Calculated properties

monoclinic Li2AgF6 (C2/m) was studied in HSE06, where its calculated min. direct gap equals 2.24 eV and its density equals 4.00 g/cm^3.
tetragonal CsInTe2 (I4/mcm) was studied in r²SCAN+rVV10, where its density equals 5.38 g/cm^3, its energy relative to competing phases equals -73 meV per atom and its E_coh equals 3.03 eV atom⁻¹.
Within r²SCAN+rVV10, Cu2Zn3(SO4)2(OH)6·4H2O (P-1) is found to have a net magnetic moment μ of 0.00 μ_B/atom.
cubic K2AgFeF6 (Fm-3m) was studied in r2SCAN, where its net magnetic moment μ equals 0.00 μ_B/atom.
orthorhombic Ca2Pt (Pnma) was studied in HSE06, where its calculated electronic band gap equals 0.00 eV.
Within r2SCAN, monoclinic Li2Mg5Ni3O10 (C2/m) (remark: the magnetic order is undecided) is found to have a largest local moment of 1.59 Bohr magnetons, a magnetization of 0.26 T, a spin polarization ratio at the Fermi energy (absolute value) of 100 % and a FM stabilisation energy against the most favourable competing order of -0.3 meV per magnetic atom.
tetragonal LaBiO2Te (I4mm) was studied in HSE06, where its calculated electronic band gap equals 1.45 eV.
tetragonal SrRh2Ge2 (I4/mmm) was studied in r2SCAN, where its E_form equals -0.85 eV atom⁻¹.
cubic Dy3AlC (Pm-3m) was studied in r²SCAN+rVV10, where its density equals 7.62 g/cm^3 and its DOS at EF equals 0.115 per eV per atom.
Os2Zn2In (I4/mmm) was studied in r2SCAN, where its E_form equals 0.38 eV atom⁻¹.
orthorhombic BaPtIn2 (Cmcm) was studied in r2SCAN, where its net magnetic moment μ equals 0.00 μ_B/atom.
TlTh2Te6 (Amm2) was studied in r²SCAN+rVV10, where its net magnetic moment μ equals 0.00 μ_B/atom.
Within r²SCAN+rVV10, hexagonal TaNi6Al (P6_3/mmc) (ISPIN = 1) is found to have a V/N of 11.3 Å3/atom.
tetragonal K2TcI6 (I4/m) was studied in r²SCAN+rVV10, where its net magnetic moment μ equals 0.00 μ_B/atom.
Within r2SCAN, rhombohedral YbCo3 (R-3m) is found to have a density of 10.15 g/cm^3, an energy relative to competing phases of -1 meV per atom, an E_coh of 4.10 eV atom⁻¹ and a DOS at EF of 1.02 per eV per atom.
Within r2SCAN, monoclinic Ca2CdWO6 (P2_1/c) is found to have a V/N of 12.6 Å3/atom.
orthorhombic Li2BeS2 (Pna2_1) was studied in PBE, where its net magnetic moment μ equals 0.00 μ_B/atom.
Within r²SCAN+rVV10, tetragonal CoFe2Se4 (I-4) is found to have a largest local moment of 3.49 Bohr magnetons and a magnetization of 0.22 T.
Within PBE, AuPS4 (P42/mcm) is found to have a net magnetic moment μ of 0.00 μ_B/atom.
Within r²SCAN+U, monoclinic CoV2O5F2 (C2/c) is found to have a density of 3.62 g/cm^3 and an energy relative to competing phases of 65 meV per atom.
Within r²SCAN+rVV10, monoclinic Cs2CoO3 (C2/m) is found to have a largest local moment of 2.71 Bohr magnetons, a magnetization of 0.00 T and a FM stabilisation energy against the most favourable competing order of -121 meV per magnetic atom.
Within r²SCAN+D4, monoclinic Bi2AlI5 (C2/m) is found to have a calculated electronic band gap of 1.35 eV.
monoclinic SbO2F (P2_1/c) was studied in PBEsol, where its V/N equals 13.4 Å3/atom.
Within PBE, cubic LuScPdPt (F-43m) is found to have a net magnetic moment μ of 0.00 μ_B/atom.